Calculated properties

| Formula | Symmetry | Functional | Result |
|---|---|---|---|
| Li₂BaAsH | Cmcm | r2SCAN meta-GGA | closest Li–H contact distance 2.02 Å; closest Li–As contact distance 2.64 Å; closest Ba–H contact distance 2.96 Å |
| Mg₄InGa₃ | P4/mmm | r2SCAN meta-GGA | closest Mg–Ga contact distance 2.90 Å; closest Mg–In contact distance 3.00 Å |
| PuTeO₅ | Pbcm | r2SCAN+rVV10 | closest Pu–O contact distance 1.75 Å; closest Te–O contact distance 1.90 Å |
| Ti3Ir | Fm-3m | r2SCAN meta-GGA | closest Ti–Ir contact distance 2.73 Å; NN Ti–Ti separation 2.73 Å |
| TlHgO(PO₄) | C2/c | r2SCAN meta-GGA | closest P–O contact distance 1.54 Å; closest Hg–O contact distance 2.06 Å; closest Tl–O contact distance 2.09 Å |
| Sc₂RhPt | P4/mmm | r2SCAN meta-GGA | closest Sc–Rh contact distance 2.80 Å; closest Sc–Pt contact distance 2.83 Å |
| ScNiSb | P6₃/mmc | r2SCAN meta-GGA | closest Ni–Sb contact distance 2.49 Å; closest Sc–Ni contact distance 2.77 Å; closest Sc–Sb contact distance 2.96 Å |
| Sr4Cu2Fe3O8Se2 | I4/mmm | r2SCAN meta-GGA | closest Fe–O contact distance 1.84 Å; closest Sr–O contact distance 2.44 Å; closest Cu–Se contact distance 2.47 Å |
| RaZn₂P₂ | I4/mmm | r2SCAN meta-GGA | closest Zn–P contact distance 2.47 Å; closest Ra–P contact distance 3.47 Å |
| K3Nb2AsSe11 | Cc | r2SCAN+rVV10 | closest Nb–Se contact distance 2.35 Å; NN Se–Se separation 2.35 Å; closest As–Se contact distance 2.39 Å; closest K–Se contact distance 3.27 Å |
| Pd6CuBi | P4/mmm | r2SCAN meta-GGA | closest Pd–Cu contact distance 2.70 Å; NN Pd–Pd separation 2.70 Å; closest Pd–Bi contact distance 2.85 Å |
| La₅Pd₂Au₂ | Cmce | r2SCAN meta-GGA | NN Pd–Pd separation 2.85 Å; closest La–Pd contact distance 3.05 Å; closest La–Au contact distance 3.12 Å |
| RbTaN2 | I-42d | r2SCAN meta-GGA | closest Ta–N contact distance 1.93 Å; closest Rb–N contact distance 3.09 Å |
| PaHSeI | R3m | r2SCAN+rVV10 | closest Pa–H contact distance 2.31 Å; closest Pa–Se contact distance 2.86 Å; closest H–I contact distance 3.09 Å |
| Na2BaOS | Cmcm | r2SCAN meta-GGA | closest Na–O contact distance 2.23 Å; closest Na–S contact distance 2.71 Å; closest Ba–O contact distance 2.84 Å |
| Rb₂TmYS₄ | P2/m | r2SCAN+rVV10 | closest Tm–S contact distance 2.72 Å; closest Y–S contact distance 2.75 Å; closest Rb–S contact distance 3.28 Å |
| Sc₃TeSe | P2₁/m | r2SCAN meta-GGA | closest Sc–Se contact distance 2.69 Å; closest Sc–Te contact distance 2.95 Å |
| TlCu2ZrCl8 | P-1 | r2SCAN+rVV10 | closest Cu–Cl contact distance 2.21 Å; closest Zr–Cl contact distance 2.42 Å; closest Tl–Cl contact distance 3.13 Å |
| SrPtIn3 | Pnma | r2SCAN meta-GGA | closest Pt–In contact distance 2.69 Å; closest Sr–In contact distance 3.35 Å |
| Li₂(OH)At | Pnma | r2SCAN meta-GGA | closest O–H contact distance 0.97 Å; closest Li–O contact distance 1.93 Å; closest H–At contact distance 2.84 Å |
| LiAmSe₂ | R-3m | r2SCAN meta-GGA | closest Li–Se contact distance 2.88 Å; closest Am–Se contact distance 2.91 Å |
| Fe₇Ge₄ | Cmcm | r2SCAN meta-GGA | closest Fe–Ge contact distance 2.40 Å; NN Fe–Fe separation 2.50 Å |
| CrTi₄S₈ | R-3m | r2SCAN meta-GGA | closest Ti–S contact distance 2.42 Å; closest Cr–S contact distance 2.49 Å |
| RbGeSbTe₃ | P2₁/m | r2SCAN+rVV10 | closest Ge–Te contact distance 2.68 Å; closest Sb–Te contact distance 2.97 Å; closest Rb–Ge contact distance 3.64 Å |
| Hf2VPd9 | P4/mmm | r2SCAN meta-GGA | NN Pd–Pd separation 2.77 Å; closest V–Pd contact distance 2.77 Å; closest Hf–Pd contact distance 2.78 Å |
| La2Ga2Al | P4/mbm | r2SCAN meta-GGA | NN Ga–Ga separation 2.62 Å; closest Ga–Al contact distance 2.86 Å; closest La–Ga contact distance 3.14 Å |
| Zn₇Ga | I4/mmm | r2SCAN meta-GGA | NN Zn–Zn separation 2.72 Å; closest Zn–Ga contact distance 2.75 Å |
| La₆SiSe₂S₃ | C2/m | r2SCAN+rVV10 | closest La–S contact distance 2.92 Å; closest La–Si contact distance 2.98 Å; closest La–Se contact distance 3.05 Å |
| Li₃Tl₃HgBr₈ | R-3m | r2SCAN+rVV10 | closest Li–Br contact distance 2.76 Å; closest Hg–Br contact distance 2.83 Å; closest Tl–Br contact distance 3.28 Å |
| LaWN₃ | Pmc2₁ | r2SCAN meta-GGA | closest W–N contact distance 1.85 Å; closest La–N contact distance 2.52 Å |
| La₇Y₅ | C2/m | r2SCAN meta-GGA | closest La–Y contact distance 3.64 Å; NN Y–Y separation 3.64 Å; NN La–La separation 3.66 Å |
| CaMg2Pd3 | P4/mmm | r2SCAN meta-GGA | closest Mg–Pd contact distance 2.73 Å; closest Ca–Pd contact distance 3.02 Å |